Calculated properties

bare α-Al2O3(0001), ordered monolayer of the thiol C11H25NS (R-SH → RS* + H*, R = 11-aminoundecyl, H* on a surface anion), 2.56 molecules per nm², 1 per cell by optB88-vdW on rev-vdW-DF2 geometries (remark: this kind of calculation missed its lab check; such changes were mostly too negative) => work function change upon coating (vacuum level shift, no band bending) -0.20 eV
clean Cu(111), ordered monolayer of the thiol C7H8S (R-SH → RS* + ½ H2, R = benzyl), surface density 3.64 molecules per nm², 1 in each cell by rev-vdW-DF2 (remark: this kind of calculation missed its lab check; without the metal adatoms that real thiolates bind; such changes were mostly too negative) => work-function modification Δϕ due to the coating -1.10 eV
pristine (111) face of Cu2O, ordered monolayer of the thiol C12H10S (R-SH → RS* + H*, R = biphenyl-4-yl, H* on a surface anion), surface density 4.84 molecules per nm², 3 in each cell by rev-vdW-DF2 (remark: this kind of calculation missed its lab check; such changes were mostly too negative; a non-stoichiometric surface may be more stable; the molecules pull a cation off the surface, and may etch it) => work function change upon coating (vacuum level shift, no band bending) -1.42 eV
bare rutile SnO2(110), ordered monolayer of the thiol C12H26S (R-SH → RS* + H*, R = dodecyl, H* on a surface anion), surface density 2.33 molecules per nm², 1 in each cell by rev-vdW-DF2 (remark: this kind of calculation missed its lab check; sensitive to the slab's thickness; such changes were mostly too negative) => work function change upon coating (vacuum level shift, no band bending) -1.16 eV
bare Ir(111), ordered monolayer of the thiol C12H26S (R-SH → RS* + ½ H2, R = dodecyl), 3.93 molecules per nm², 1 per cell by r2SCAN+rVV10 on rev-vdW-DF2 geometries (remark: this kind of calculation missed its lab check; such changes were mostly too negative) => work-function modification Δϕ due to the coating -1.96 eV
clean Co(0001), ordered monolayer of the carboxylic acid C9H18O2 (R-COOH → RCOO* + ½ H2, R = octyl), surface density 4.76 molecules per nm², 1 in each cell by optB88-vdW on rev-vdW-DF2 geometries (remark: this kind of calculation missed its lab check; such changes were mostly too negative; noisy by about 0.05 eV) => work-function modification Δϕ due to the coating -1.61 eV
bare Mo(110), ordered monolayer of the phosphonic acid C8H19O3P (R-PO(OH)2 → RPO3* + H2, R = octyl), 3.58 molecules per nm², 1 per cell by BEEF-vdW on rev-vdW-DF2 geometries (remark: this kind of calculation missed its lab check; such changes were mostly too negative) => work-function modification Δϕ due to the coating -1.65 eV
pristine (001) facet of monoclinic-phase HfO2, ordered monolayer of the phosphonic acid C12H27O3P (R-PO(OH)2 → RPO3H* + H*, R = dodecyl, H* on a surface anion), surface density 3.79 molecules per nm², 1 in each cell by r2SCAN+rVV10 on rev-vdW-DF2 geometries (remark: this kind of calculation missed its lab check; such changes were mostly too negative; includes a rearrangement of the surface) => work function change upon coating (vacuum level shift, no band bending) -1.56 eV
bare monoclinic WO3(001), ordered monolayer of the thiol C6H6S (R-SH → RS* + H*, R = phenyl, H* on a surface anion), 1.84 molecules per nm², 1 per cell by r2SCAN+rVV10 on rev-vdW-DF2 geometries (remark: this kind of calculation missed its lab check; such changes were mostly too negative; protons moved, so the layer isn't quite the equation's product) => work function change upon coating (vacuum level shift, no band bending) -1.20 eV
clean Ru(0001), ordered monolayer of the amine C6H7N (R-NH2 → RNH2*, R = phenyl), surface density 3.17 molecules per nm², 1 in each cell by optB88-vdW on rev-vdW-DF2 geometries (remark: this kind of calculation missed its lab check; such changes were mostly too negative; noisy by about 0.05 eV) => work-function modification Δϕ due to the coating -2.05 eV
α-quartz SiO2(0001) with a surface concentration of geminal silanols of 9.7 × 10¹⁴ cm⁻², ordered monolayer of the silanetriol C4H12O3Si (O-H* + R-Si(OH)3 → O-Si(OH)2R* + H2O, R = butyl), surface density 4.87 molecules per nm², 1 in each cell by r2SCAN+rVV10 on rev-vdW-DF2 geometries (remark: this kind of calculation missed its lab check; such changes were mostly too negative; the silanes aren't cross-linked; includes a rearrangement of the surface) => work function change upon coating (vacuum level shift, no band bending) -1.42 eV
pristine (100) face of TiN, ordered monolayer of the thiol C12H26S (R-SH → RS* + ½ H2, R = dodecyl), surface density 4.48 molecules per nm², 2 in each cell by optB88-vdW on rev-vdW-DF2 geometries (remark: this kind of calculation missed its lab check; such changes were mostly too negative; noisy by about 0.05 eV) => work-function modification Δϕ due to the coating 0.92 eV
clean W(110), ordered monolayer of the phosphonic acid C12H11O3P (R-PO(OH)2 → RPO3H* + ½ H2, R = biphenyl-4-yl), surface density 4.72 molecules per nm², 2 in each cell by rev-vdW-DF2 (remark: this kind of calculation missed its lab check; such changes were mostly too negative) => work-function modification Δϕ due to the coating -2.63 eV
clean Au(111), ordered monolayer of the phosphonic acid C18H39O3P (R-PO(OH)2 → RPO3H* + ½ H2, R = octadecyl), surface density 3.92 molecules per nm², 2 in each cell by optB88-vdW on rev-vdW-DF2 geometries (remark: this kind of calculation missed its lab check; such changes were mostly too negative; noisy by about 0.05 eV; without the herringbone reconstruction) => work-function modification Δϕ due to the coating -0.79 eV
anatase-type TiO2 with a clean exposed (101) plane, ordered monolayer of the thiol C4H10S (R-SH → RS* + H*, R = butyl, H* on a surface anion), surface density 2.58 molecules per nm², 1 in each cell by optB88-vdW on rev-vdW-DF2 geometries (remark: this kind of calculation missed its lab check; such changes were mostly too negative; protons moved, so the layer isn't quite the equation's product) => work function change upon coating (vacuum level shift, no band bending) -1.34 eV
clean Ta(110), ordered monolayer of the thiol C8H18S (R-SH → RS* + ½ H2, R = octyl), surface density 4.35 molecules per nm², 1 in each cell by BEEF-vdW on rev-vdW-DF2 geometries (remark: this kind of calculation missed its lab check; such changes were mostly too negative) => work-function modification Δϕ due to the coating -2.35 eV